{"compound": "AlNb2Ta", "space_group": "No. 123", "system": "Zr(Ta) center, 1 of 8 replaced", "method": "DFT (PBEsol)", "substitution energy [eV]": 0.3}
{"compound": "C11b AlCr2", "system": "Lu(Cr) center, 1 of 18 replaced", "method": "r²SCAN+rVV10", "substitution energy [eV]": 2.4}
{"compound": "GaBaP2O8", "space_group": "No. 147", "system": "Ge(P) center, 1 of 6 replaced", "method": "DFT (PBEsol)", "substitution energy [eV]": 5.6}
{"compound": "ordered RuGe0.5Si0.5", "space_group": "No. 225", "system": "Co(Ru) center, 1 of 16 replaced", "method": "SevenNet-0 (machine-learned potential)", "substitution energy [eV]": 0.4}
{"compound": "NiRu2Nb", "space_group": "No. 123", "system": "Ta(Nb) center, 1 of 8 replaced", "method": "DFT (r2SCAN)", "substitution energy [eV]": -0.2}
{"compound": "L21 AlCo2Mn", "system": "Sc(Co) center, 1 of 16 replaced", "method": "DFT (r2SCAN)", "substitution energy [eV]": 1.4}
{"compound": "Zn3Pd2PtZr3", "space_group": "No. 157", "system": "In(Pd) center, 1 of 6 replaced", "method": "LAK", "remark": "doubtful: it includes the strain energy of another functional's geometry", "substitution energy [eV]": 1.0}
{"compound": "CuNi4Ta", "space_group": "No. 216", "system": "Pd(Ni) center, 1 of 16 replaced", "method": "DFT (r2SCAN)", "substitution energy [eV]": 0.5}